Simulation summary

When an indium vacancy in delafossite AgInO2 (R-3m, rhombohedral) is calculated with r2SCAN with HSE06 band edges, the unpaired electrons (charge -2) is 1 and the unpaired electrons (charge -3) is 0.00.
When an yttrium-on-tungsten antisite defect in monoclinic YWN3 (P2_1/m, monoclinic) is calculated with r2SCAN with HSE06 band edges (remark: further charges may be stable), the unpaired electrons (charge +2) is 1, the unpaired electrons (charge +1) is 0.00 and the unpaired electrons (charge -3) is 0.00.
We ran r2SCAN with HSE06 band edges on Sn vacancy in SnGe3O8 (Immm) and found that its unpaired electrons (charge -4) is 0.00.
We ran r2SCAN with HSE06 band edges on substitutional nitrogen on the sulfur site in hexagonal La3CuSiS7 (P6_3, hexagonal) (on the 6c site with fractional coordinates (0.12, 0.59, 0.28)) and found that its unpaired electrons (charge +1) is 0.00, its unpaired electrons (charge 0) is 1 and its unpaired electrons (charge -1) is 0.00.
We ran r2SCAN with HSE06 band edges on Be on Al's site in Al2(CN2)3 (R-3c) (remark: further charges may be stable) and found that its unpaired electrons (charge 0) is 1 and its unpaired electrons (charge -1) is 0.00.
We ran r2SCAN with HSE06 band edges on interstitial tantalum in wolframite-type GaTaO4 (remark: further charges may be stable) and found that its unpaired electrons (charge +5) is 0.00, its unpaired electrons (charge +4) is 1, its unpaired electrons (charge +2) is 1, its unpaired electrons (charge 0) is 1, its unpaired electrons (charge -1) is 0.00 and its unpaired electrons (charge -2) is 1.
When hydrogen at an interstitial site in tetragonal BaAl2Te4 (P4/nbm, tetragonal) is calculated with r2SCAN+rVV10 with HSE06 band edges, the unpaired electrons (charge +1) is 0.00, the unpaired electrons (charge 0) is 1 and the unpaired electrons (charge -1) is 0.00.
We ran r2SCAN with HSE06 band edges on substitutional barium on the rubidium site in rhombohedral RbSn2(PO4)3 (R-3, rhombohedral) (3a (0, 0, 0)) and found that its unpaired electrons (charge +1) is 0.00, its unpaired electrons (charge 0) is 1 and its unpaired electrons (charge -1) is 0.00.
We ran r2SCAN with HSE06 band edges on nitrogen at an interstitial site in polar orthorhombic HfO2 (Pca2_1, orthorhombic) (remark: further charges may be stable) and found that its unpaired electrons (charge +3) is 0.00, its unpaired electrons (charge +2) is 1, its unpaired electrons (charge +1) is 0.00, its unpaired electrons (charge 0) is 1, its unpaired electrons (charge -1) is 0.00 and its unpaired electrons (charge -3) is 0.00.
We ran r2SCAN with HSE06 band edges on substitutional calcium on the lanthanum site in orthorhombic La2(SeO3)3 (Pnma, orthorhombic) and found that its unpaired electrons (charge +1) is 0.00, its unpaired electrons (charge 0) is 1 and its unpaired electrons (charge -1) is 0.00.
When a gallium vacancy in rhombohedral HgGa4Sb4Te (R3m, rhombohedral) (3a (0, 0, 0.2)) is calculated with r2SCAN+rVV10 with HSE06 band edges, the unpaired electrons (charge -1) is 0.00, the unpaired electrons (charge -2) is 1 and the unpaired electrons (charge -3) is 0.00.
We ran r2SCAN with HSE06 band edges on substitutional chlorine on the oxygen site in monoclinic CaTe2O5 (P2_1/c, monoclinic) (Wyckoff position 4e at (0.48, 0.61, 0.09)) and found that its unpaired electrons (charge +1) is 0.00, its unpaired electrons (charge 0) is 1 and its unpaired electrons (charge -1) is 0.00.
When a palladium vacancy in monoclinic PdSO4 (C2/c, monoclinic) is calculated with r2SCAN with HSE06 band edges (remark: further charges may be stable), the unpaired electrons (charge -1) is 1 and the unpaired electrons (charge -2) is 0.00.
We ran r2SCAN with HSE06 band edges on substitutional lanthanum on the barium site in orthorhombic Ba(NO3)Cl (Pnma, orthorhombic) and found that its unpaired electrons (charge +1) is 0.00, its unpaired electrons (charge 0) is 1 and its unpaired electrons (charge -1) is 0.00.
When a zinc-on-antimony antisite defect in monoclinic Li3Zn2SbO6 (C2/m, monoclinic) is calculated with r2SCAN with HSE06 band edges (remark: further charges may be stable), the unpaired electrons (charge -2) is 1 and the unpaired electrons (charge -3) is 0.00.
When substitutional aluminum on the silicon site in gittinsite (CaZrSi2O7) is calculated with r2SCAN with HSE06 band edges, the unpaired electrons (charge 0) is 1 and the unpaired electrons (charge -1) is 0.00.
We ran r2SCAN with HSE06 band edges on an indium-on-lanthanum antisite defect in orthorhombic SrLaInO4 (Pca2_1, orthorhombic) and found that its unpaired electrons (charge +1) is 1, its unpaired electrons (charge 0) is 0.00 and its unpaired electrons (charge -2) is 0.00.
We ran r2SCAN with HSE06 band edges on an aluminum-on-sulfur antisite defect in orthorhombic BaAl4S7 (Pmn2_1, orthorhombic) (Wyck. 4b, frac. coords. 0.25 0.17 0.03) (remark: further charges may be stable) and found that its unpaired electrons (charge +3) is 0.00, its unpaired electrons (charge +1) is 0.00, its unpaired electrons (charge 0) is 1, its unpaired electrons (charge -1) is 0.00, its unpaired electrons (charge -2) is 1 and its unpaired electrons (charge -3) is 0.00.
When a titanium vacancy in monoclinic Bi2Ti2O7 (C2/m, monoclinic) is calculated with r2SCAN with HSE06 band edges (remark: further charges may be stable), the unpaired electrons (charge -4) is 0.00.
We ran r2SCAN with HSE06 band edges on substitutional aluminum on the silicon site in garnet-type Ca3In2Si3O12 (remark: further charges may be stable) and found that its unpaired electrons (charge 0) is 1 and its unpaired electrons (charge -1) is 0.00.
When interstitial O in TiSi2O6 (C2/c) is calculated with r2SCAN with HSE06 band edges (remark: further charges may be stable), the unpaired electrons (charge +2) is 2, the unpaired electrons (charge 0) is 0.00 and the unpaired electrons (charge -2) is 0.00.
When substitutional manganese on the titanium site in cubic Bi12TiO20 (I23, cubic) is calculated with r2SCAN with HSE06 band edges, the unpaired electrons (charge +3) is 0.00, the unpaired electrons (charge +2) is 1, the unpaired electrons (charge +1) is 2 and the unpaired electrons (charge -2) is 5.
We ran r2SCAN+rVV10 with HSE06 band edges on H vacancy in C17H16N2 (P-1) (site 2i at 0.44 0.54 0.37) and found that its unpaired electrons (charge +1) is 0.00 and its unpaired electrons (charge 0) is 1.
When substitutional fluorine on the oxygen site in schafarzikite-type ZnSb2O4 (8h site at (0.14, 0.4, 0)) is calculated with r2SCAN with HSE06 band edges, the unpaired electrons (charge +1) is 0.00, the unpaired electrons (charge 0) is 1 and the unpaired electrons (charge -1) is 0.00.